Calculations on an O atom (bonded to 2 In and 2 Zn; 3.26 Å from the defect) at an O vacancy (charge 0; the missing O was bonded to 2 In and 2 Zn; nearest metals In at 1.5 Å, In at 2.0 Å, Zn at 2.5 Å, Zn at 2.9 Å and Zn at 3.0 Å) in a-In-Zn-O (cation ratio In:Zn = 1:3) with HSE06 on r²SCAN geometries (remark: such values missed their lab check; a learned potential made the glass; includes a lasting rearrangement of the glass) yield a ¹⁷O NMR quadrupolar coupling parameter C_Q of 2.16 MHz.